2H-MoS2 in P63/mmc, C on S's site next to Cl on S's site, 2H polytype, at the measured lattice, charge -1 / DFT (r2SCAN) / mean Bader charge per atom for 3 Mo atoms lying 1.8 Å from the defect center: 1.33 e / Bader charge of one S atom 3.3 Å from the defect center: -0.66 e / mean Bader charge per atom for 5 S atoms lying 3.4 Å from the defect center: -0.66 e / mean Bader charge per atom for 6 S atoms lying 3.7 Å from the defect center: -0.64 e
Mo(110) surface with a 1/2 ML (2×1) oxygen overlayer in threefold sites, surface Mo atom (bonded to 2 O and 10 Mo, and to N of the adsorbate; 1.0 Å below the adsorbate-free surface's top heavy atom; one of 2 alike) beside reacted Zr(NEtMe)4 (split into C9H24N3Zr (on Mo and O) and C3H8N (on Mo)), coverage 0.55 per nm² / r2SCAN on r2SCAN+rVV10 geometries (remark: other products may be lower) / initial-state Bader charge of Mo (no core hole): 0.77 e / QTAIM charge of Mo in the presence of the core hole, including the hole's charge: 0.31 e
amorphous SiO2 with 4.1 F per nm², Mo atom (in C8H24MoN4; bonded to 4 N, and to 2 O of the surface) of reacted Mo(NMe2)4 (inserted into a surface Si-O bond), coverage 0.69 per nm² / r2SCAN on r2SCAN+rVV10 geometries (remark: one small patch, and a learned potential made the glass; the surface is metastable, as it has a lower form; other products may be lower) / initial-state Bader charge of Mo (no core hole): 1.89 e / QTAIM charge of Mo in the presence of the core hole, including the hole's charge: 1.69 e / adsorbate Bader electron gain in the core-hole state (overstates charge transfer): 0.16